DFT results

Compound	Symmetry	Method	Remark	Highest zone-center phonon frequency [cm⁻¹]
K4Na2SbBi	P-6m2	GGA-PBEsol	without LO-TO splitting	154
SrCuAsF	P4/nmm	PET-MAD-S 1.6 (machine-learned potential)	without LO-TO splitting	314
RuCo2NiRhAl5	Amm2, orthorhombic	MACE-MPA-0 (machine-learned potential)	without LO-TO splitting	364
Y4Bi2Se9	P-1, triclinic	MACE-MPA-0+D3(BJ) (machine-learned potential)	without LO-TO splitting	208